We ran DFT (r2SCAN) on BaYS2 [R-3m] and found that its ρ_calc is 4.65 g/cm^3, its energy relative to competing phases is 15 meV per atom, its cohesive energy per atom is 5.35 eV/atom and its density of states at the Fermi level is 0.37 per eV per atom.

Experiment gives TiK2O3 (Cmcm) a density of 3.1 g/cm³. We ran r²SCAN+rVV10 on orthorhombic TiK₂O₃ [Pna2₁] and found that its ρ_calc is 2.72 g/cm^3, its energy relative to competing phases is 41 meV per atom and its cohesive energy per atom is 5.21 eV/atom.

When monoclinic PtMo₃ [P2₁/m] is calculated with DFT (r2SCAN), the ρ_calc is 12.98 g/cm^3, the energy relative to competing phases is 41 meV per atom, the cohesive energy per atom is 5.78 eV/atom and the density of states at the Fermi level is 0.59 per eV per atom.

When NaOH(H2O)1 (orthorhombic, Pbca) is measured, the density is 1.72 g/cm³. When monoclinic NaOH·H₂O [Cc] is calculated with DFT (r2SCAN), the ρ_calc is 1.79 g/cm^3 and the cohesive energy per atom is 3.55 eV/atom.

We ran DFT (r2SCAN) on RbPN2 [Fd-3m] and found that its ρ_calc is 4.58 g/cm^3, its energy relative to competing phases is 27 meV per atom and its cohesive energy per atom is 4.06 eV/atom.

We ran rev-vdW-DF2 on PtScTe4 [P-3m1] and found that its ρ_calc is 7.64 g/cm^3, its energy relative to competing phases is 8 meV per atom and its density of states at the Fermi level is 0.34 per eV per atom.

We ran r²SCAN+rVV10 on monoclinic MgSbSe₂I [C2/m] and found that its ρ_calc is 5.19 g/cm^3, its energy relative to competing phases is -14 meV per atom and its cohesive energy per atom is 3.12 eV/atom.

When NaTl2ScCl6 [Fm-3m] is calculated with DFT (r2SCAN), the ρ_calc is 4.21 g/cm^3 and the cohesive energy per atom is 3.60 eV/atom.

We ran DFT (r2SCAN) on orthorhombic Cd₂SrBaS₄ [Pmc2₁] and found that its ρ_calc is 4.64 g/cm^3, its energy relative to competing phases is 41 meV per atom and its cohesive energy per atom is 3.82 eV/atom.

When rhombohedral AcYFr₂S₄ [R3̄m] is calculated with DFT (r2SCAN), the ρ_calc is 5.59 g/cm^3 and the energy relative to competing phases is 36 meV per atom.

When tetragonal GaLiSiTe₄ [I4̄] is calculated with DFT (r2SCAN), the ρ_calc is 4.55 g/cm^3, the energy relative to competing phases is 6 meV per atom and the cohesive energy per atom is 3.06 eV/atom.

We ran DFT (r2SCAN) on tetragonal ZrMg₂Li [P4/mmm] and found that its ρ_calc is 2.84 g/cm^3, its cohesive energy per atom is 2.67 eV/atom and its density of states at the Fermi level is 0.522 per eV per atom.

When monoclinic AuTeI [P2₁/c] is calculated with r²SCAN+rVV10, the ρ_calc is 7.38 g/cm^3, the energy relative to competing phases is 47 meV per atom and the cohesive energy per atom is 2.67 eV/atom.

We ran r²SCAN+rVV10 on triclinic ScTe₂O₅Cl [P1̄] and found that its ρ_calc is 4.39 g/cm^3, its energy relative to competing phases is 60 meV per atom and its cohesive energy per atom is 4.60 eV/atom.

When tetragonal BiBaSe [P4/nmm] is calculated with DFT (PBE), the ρ_calc is 6.41 g/cm^3, the energy relative to competing phases is 272 meV per atom, the cohesive energy per atom is 3.46 eV/atom and the density of states at the Fermi level is 1.11 per eV per atom.

We ran DFT (r2SCAN) on RhIrP [F-43m] and found that its ρ_calc is 12.84 g/cm^3, its energy relative to competing phases is -5 meV per atom, its cohesive energy per atom is 5.98 eV/atom and its density of states at the Fermi level is 0.27 per eV per atom.

When Mg2Ni2B3C2 [I4/mmm] is calculated with DFT (PBE), the ρ_calc is 3.89 g/cm^3, the energy relative to competing phases is 131 meV per atom, the cohesive energy per atom is 5.33 eV/atom and the density of states at the Fermi level is 0.42 per eV per atom.

When tetragonal AlBePdCo [P4mm] is calculated with DFT (r2SCAN), the ρ_calc is 7.36 g/cm^3, the cohesive energy per atom is 4.60 eV/atom and the density of states at the Fermi level is 0.244 per eV per atom.

When Y2ZrO2I4 [P3m1] is calculated with optB86b-vdW, the ρ_calc is 5.77 g/cm^3, the energy relative to competing phases is 58 meV per atom and the density of states at the Fermi level is 0.05 per eV per atom.

When orthorhombic AuPb₂BaO₆ [Cmmm] is calculated with DFT (PBEsol), the ρ_calc is 8.83 g/cm^3 and the density of states at the Fermi level is 0.14 per eV per atom.

We ran DFT (r2SCAN) on trigonal NiNa₂F₆ [P321] and found that its ρ_calc is 3.10 g/cm^3, its energy relative to competing phases is -125 meV per atom and its cohesive energy per atom is 3.74 eV/atom.

When monoclinic Zn₃NaRbO₄ [Cm] is calculated with DFT (r2SCAN), the ρ_calc is 4.97 g/cm^3, the energy relative to competing phases is 8 meV per atom and the cohesive energy per atom is 3.53 eV/atom.

When monoclinic HgBa₇Te₆ [C2/m] is calculated with DFT (PBE), the ρ_calc is 5.18 g/cm^3, the energy relative to competing phases is 64 meV per atom, the cohesive energy per atom is 3.56 eV/atom and the density of states at the Fermi level is 0.35 per eV per atom.

We ran DFT (r2SCAN) on orthorhombic Li₂HPO₄ [Pmn2₁] and found that its ρ_calc is 2.31 g/cm^3, its energy relative to competing phases is 30 meV per atom and its cohesive energy per atom is 4.77 eV/atom.

We ran DFT (r2SCAN) on tetragonal IrMo [P4/mmm] and found that its ρ_calc is 16.22 g/cm^3, its energy relative to competing phases is 23 meV per atom, its cohesive energy per atom is 6.68 eV/atom and its density of states at the Fermi level is 0.46 per eV per atom.

When orthorhombic HgAg₂ [Immm] is calculated with DFT (r2SCAN), the ρ_calc is 12.31 g/cm^3, the energy relative to competing phases is 29 meV per atom, the cohesive energy per atom is 2.04 eV/atom and the density of states at the Fermi level is 0.29 per eV per atom.

We ran DFT (r2SCAN) on SrSc2ZrS6 [P-31m] and found that its ρ_calc is 2.97 g/cm^3, its energy relative to competing phases is 18 meV per atom and its cohesive energy per atom is 5.47 eV/atom.

We ran DFT (PBE) on hexagonal AuBaLi [P6̄m2] and found that its ρ_calc is 6.42 g/cm^3, its energy relative to competing phases is -7 meV per atom, its cohesive energy per atom is 2.72 eV/atom and its density of states at the Fermi level is 0.40 per eV per atom.

We ran optB86b-vdW on rhombohedral AgTe₃ [R3̄m] and found that its ρ_calc is 7.29 g/cm^3 and its density of states at the Fermi level is 0.667 per eV per atom.

When Mo₆HgS₈ Chevrel phase is calculated with DFT (r2SCAN), the ρ_calc is 6.11 g/cm^3, the energy relative to competing phases is 37 meV per atom, the cohesive energy per atom is 4.60 eV/atom and the density of states at the Fermi level is 0.55 per eV per atom.

We ran r²SCAN+rVV10 on cubic PtSr₄Se₃ [Pm3̄m] and found that its ρ_calc is 5.44 g/cm^3, its energy relative to competing phases is 73 meV per atom and its cohesive energy per atom is 4.68 eV/atom.

When tetragonal Bi₂SrLi₂ [P4/nmm] is calculated with r²SCAN+rVV10, the ρ_calc is 6.49 g/cm^3, the energy relative to competing phases is 10 meV per atom, the cohesive energy per atom is 2.82 eV/atom and the density of states at the Fermi level is 0.27 per eV per atom.